First-principles data

formula, case, functional, remark, result
cyclo[C(CH2CH3)(SiI3)CHCHCHCH] adsorbed on Si-terminated IrSi(011) (axes b < a < c), -, detailed balance with unit sticking on optB88-vdW//rev-vdW-DF2, the same calculation in rev-vdW-DF2 missed its lab check on binding energies, log10 of the desorption rate constant in s⁻¹ (200 °C) 1.1; log10 of the desorption rate constant in s⁻¹ (300 °C) 4.5; log10 of the desorption rate constant in s⁻¹ (400 °C) 6.9
unsupported (110) slab of rutile TiO2 (space group P42/mnm) containing 4 cation layers, 2 adsorbed NH3 per face in a 2×1 cell (38 Å²), r2SCAN+rVV10, not checked against measurements, surface stress along the cell's 5.90 Å edge (positive if tensile) 0.05 N/m; surface stress perpendicular to the cell's 5.90 Å edge (positive if tensile) 0.87 N/m; magnitude of the shear surface stress along the cell's 5.90 Å edge 0.01 N/m
Mg impurity at the Σ9 (114)[1-10] symmetric tilt grain boundary in body-centered cubic Mo, area per solute atom of 0.84 nm², DFT (PBEsol), the same calculation in r2SCAN missed its lab check, segregation energy from a substitutional site in bulk Mo (negative if bound) (most stable site) -1.06 eV
wurtzite GaN with Ca on 16.7% of the cation sites and Hf on 16.7% of the cation sites, "(0001) film at -2% biaxial strain, one quasi-random Ga32Ca8Hf8N48 cell", DFT (r2SCAN), not checked against measurements, longitudinal sound speed along c at open circuit 6.46 km/s